First-principles data

With PBEsol ΔSCF on r2SCAN+rVV10 geometries, we obtain for a surface O atom (bonded to H and 2 Hf, and to Hf of the adsorbate; donating an H bond to O; 2.6 Å below the adsorbate-free surface's top heavy atom) beside intact adsorbed Hf(OMe)4 on OH-terminated amorphous HfO2 (6.7 OH nm⁻²) (coverage 0.84 per nm²) (remark: its lab check passed, but had no case like this; one small patch, and a learned potential made the glass) an O 1s binding energy (referenced to the vacuum level of the adsorbate-free surface, calibrated to one measured line) of 535.73 eV and a XPS chemical shift of O 1s from the substrate component of 1.22 eV.
With PBEsol ΔSCF on r2SCAN+rVV10 geometries, we obtain for a surface O atom (bonded to 2 Al, and to Si of the adsorbate; 0.5 Å above the adsorbate-free surface's top heavy atom) beside reacted SiMe2(NMe2)2 (split into C4H12NSi (on Al and O) and C2H6N (on Al)) on bare (0001) surface of α-Al2O3 (coverage 0.73 per nm²) (remark: its lab check passed, but had no case like this; other products may be lower) an O 1s binding energy (referenced to the vacuum level of the adsorbate-free surface, calibrated to one measured line) of 536.56 eV and a XPS chemical shift of O 1s from the substrate component of 1.10 eV.
With HSE06 ΔSCF on r2SCAN+rVV10 geometries, we obtain for an O atom (in a molecule with no bond to the surface; bonded to C and Si; one of 4 alike) of intact adsorbed Si(OEt)4 on amorphous SiO2 with 4.1 Si-CH3 per nm² (coverage 0.69 per nm²) (remark: its lab check passed, but had no case like this; one small patch, and a learned potential made the glass) an O 1s binding energy (referenced to the vacuum level of the adsorbate-free surface, calibrated to one measured line) of 536.73 eV and a XPS chemical shift of O 1s from the substrate component of -0.55 eV.
Calculations on an O atom (bonded to H and C) of intact adsorbed tBuCOOH on clean Ru(0001) (coverage 0.99 per nm²) with RPBE ΔSCF on r2SCAN+rVV10 geometries (remark: its lab check passed, but had no case like this) yield an O 1s core-electron binding energy (CEBE) from E_F on a scale anchored to one measured line of 533.07 eV.